compound, case, theory, remark, G(TS2) − G(separated reactants) for the Si–Sn bond-breaking step at 25 °C [kJ/mol], Gibbs energy of the third activated complex (Si-O bond forming) minus the summed Gibbs energies of the individual reactants at 25 °C [kJ/mol]
the aqueous cleavage of the Si-Sn bond of SiH3-SnH3 (a cluster model of SiGeSn) by F⁻, "3 further explicit waters, etchant at 1 mol/L, associative path", ωB97M-V/SMD//B3LYP-D4, "this method missed its lab check; no saddle was found, so a constrained structure stands in for it", 36.4, 30.7